{"formula": "orthorhombic Pd₂Sb", "sg": "Cmc2₁, #36", "xc": "r²SCAN", "plasma frequency [eV]": 3.14, "rms Fermi velocity [×10⁵ m/s]": 5.27, "resistivity times mean free path [×10⁻¹⁶ Ω m²]": 27.8, "lowest plasma frequency [eV]": 2.94, "highest plasma frequency [eV]": 3.40, "resistivity times mean free path along best axis [×10⁻¹⁶ Ω m²]": 25.7}
{"formula": "beta-Ga₂O₃", "sg": "C2/m, #12", "xc": "r²SCAN", "elastic constant (C44) [GPa]": 54.5, "elastic constant (C55) [GPa]": 74.4, "elastic constant (C66) [GPa]": 99.2, "elastic constant (C15) [GPa]": -19.2, "elastic constant (C25) [GPa]": 13.1, "elastic constant (C35) [GPa]": 8.9}
{"formula": "trigonal In₂TeO₆", "sg": "P321, #150", "xc": "HSE06", "theoretical least direct gap [eV]": 3.09, "theoretical band gap with spin-orbit coupling [eV]": 3.09, "theoretical least direct gap with spin-orbit coupling [eV]": 3.09}
{"formula": "monoclinic NiCu₂SiO₅", "sg": "C2/m, #12", "xc": "r2SCAN+U", "electrons per atom (filled shells, O 2p)": 5.2, "band centre from the valence band top (filled shells, O 2p) [eV]": -4.34}
{"formula": "triclinic In₆Nb₂Cs₁₃As₁₀", "sg": "P-1, #2", "xc": "r2SCAN+rVV10", "energy above hull [meV/atom]": 14, "cohesive energy [eV/atom]": 2.90, "density [g/cm³]": 4.83, "measured": "density = 4.874 g/cm³ (triclinic, calculated from X-ray cell)"}
{"formula": "rhombohedral Ag₃K₂RbP₂", "sg": "R-3m, #166", "xc": "r2SCAN+rVV10", "formation energy [eV per atom]": -0.4}
{"formula": "tetragonal Pd₂ScSb", "sg": "I4/mmm, #139", "xc": "r²SCAN", "mean interband ε2 from 800 to 2500 nm": 26}
{"formula": "TbCd3", "sg": "Cmcm", "xc": "r²SCAN", "electrons per atom (filled shells, Tb 5d)": 2.9, "band centre from the Fermi level (filled shells, Tb 5d) [eV]": -1.63, "electrons per atom (filled shells, Cd 4d)": 10, "band centre from the Fermi level (filled shells, Cd 4d) [eV]": -9.09}
{"formula": "orthorhombic Ga₉Fe₂La₃", "sg": "Immm, #71", "xc": "r²SCAN", "nearest neighbours (Fe–Ga) [Å]": 2.51, "nearest neighbours (Ga–Ga) [Å]": 2.61, "nearest neighbours (La–Ga) [Å]": 3.17}
{"formula": "tetragonal GaAu₂Pd₆", "sg": "P4₂/mnm, #136", "xc": "r²SCAN", "unscreened plasma energy of free electrons [eV]": 4.46, "least unscreened plasma energy over polarisations [eV]": 3.81, "plasmonic quality −ε1/ε2 at 633 nm": 0.42, "sunlight absorbed by an opaque piece [%]": 35, "daylight through a 10 nm film [%]": 27, "width of hyperbolic range [eV]": 0.00}
{"formula": "BaBi2Sb", "sg": "C2/m", "xc": "r2SCAN+rVV10", "mean Bader charge (Ba) [e]": 1.25, "mean Bader charge (Bi) [e]": -0.27, "mean Bader charge (Sb) [e]": -0.71}
{"formula": "orthorhombic Al₄PdRuY₂", "sg": "Amm2, #38", "xc": "r²SCAN", "shear modulus [GPa]": 40.7, "Young's modulus [GPa]": 106, "Poisson ratio": 0.30, "density [g/cm³]": 5.38, "hydrostatic bulk modulus [GPa]": 86.1, "universal anisotropy index": 1.3}